| Crystal | Space group | System | Theory | Remark | Result |
|---|---|---|---|---|---|
| ordered Cd<sub>0.8</sub>Hg<sub>0.2</sub>Te | I-4, No. 82 | - | PBEsol | - | hole conductivity effective mass (directional harmonic mean) 0.083 m0 |
| Hf<sub>2</sub>SiGeO<sub>8</sub> | Cmmm, No. 65 | - | r²SCAN | - | hole conductivity effective mass (directional harmonic mean) 1.761 m0; VRH shear modulus G 132.6 GPa; Young's modulus (Voigt–Reuss–Hill average) 338.3 GPa; highest phonon frequency at q = 0 for the cell used in the calculation 846.2 cm^-1; Poisson's ratio (Voigt–Reuss–Hill average) 0.276; longitudinal sound speed in the polycrystalline material 7.460 km/s |
| WMoS<sub>2</sub>Se<sub>2</sub> | Cm, No. 8 | 2D sheet, thickness 1 layer | GLLB-SC | - | hole conductivity effective mass (directional harmonic mean) 0.489 m0 |
| KYSO | P2/m, No. 10 | - | mBJ | - | hole conductivity effective mass (directional harmonic mean) 0.783 m0 |
| ordered Cd<sub>0.8</sub>Hg<sub>0.2</sub>S | R3m, No. 160 | - | PBE | - | hole conductivity effective mass (directional harmonic mean) 0.229 m0; VRH shear modulus G 16.95 GPa; Young's modulus (Voigt–Reuss–Hill average) 45.97 GPa; C<sub>11</sub> 81.66 GPa; C<sub>12</sub> 41.81 GPa |
| BiSbTe<sub>3</sub> | R3m, No. 160 | 2D sheet, 2L | PBE+D3(BJ) | - | hole conductivity effective mass (directional harmonic mean) 0.234 m0 |
| Bi<sub>2</sub>Sb<sub>2</sub>Se<sub>3</sub>S<sub>3</sub> | Pm, No. 6 | - | PBEsol+D3(BJ) | doubtful: the gap is so narrow that the bands may be inverted | hole conductivity effective mass (directional harmonic mean) 0.487 m0 |
| HfSnGeSi<sub>3</sub>N<sub>8</sub> | Pm, No. 6 | - | PBE | doubtful | hole conductivity effective mass (directional harmonic mean) 1.348 m0 |